Calculated properties

MgZn2O3 (space group Imm2, No. 44) | r2SCAN | square root of the a-axis mean-square displacement of O at 298 K 0.083 Å | rms displacement u_rms of O along [010] at T = 298 K 0.081 Å | rms displacement of O along c at 298 K 0.082 Å
SrBi2O6 (space group P63/mcm, No. 193), T = 300 K | r2SCAN | phonon thermal conductivity in the a direction inside one 100 nm grain 4.1 W/mK | phonon thermal conductivity in the b direction inside one 100 nm grain 4.1 W/mK | lattice thermal conductivity along the c axis within a single 100 nm grain 2.4 W/mK
RuAsTe (space group P21/c, No. 14), electrons | HSE06+SOC | S (600 K, doping 1e+18 cm⁻³) -686 μV K⁻¹ | S (600 K, doping 1e+19 cm⁻³) -489 μV K⁻¹ | S (600 K, doping 1e+20 cm⁻³) -299 μV K⁻¹ | S (600 K, doping 1e+21 cm⁻³) -140 μV K⁻¹
AgSnSeF (space group P4/nmm), electrons | r2SCAN+SOC (remark: The undoped crystal's own electrons and holes change the coefficient by 10 μV/K or more up to 10¹⁸ per cm³ at 900 K, and the second set's often at heavier doping and lower temperature too. Those values hang on the gap, and on giving electrons and holes the same relaxation time. r2SCAN usually makes a gap too narrow. HSE06 gives these bands a gap of 1.60 eV) | S (600 K, doping 1e+18 cm⁻³) -688 μV K⁻¹ | S (600 K, doping 1e+19 cm⁻³) -491 μV K⁻¹ | S (600 K, doping 1e+20 cm⁻³) -298 μV K⁻¹ | S (600 K, doping 1e+21 cm⁻³) -120 μV K⁻¹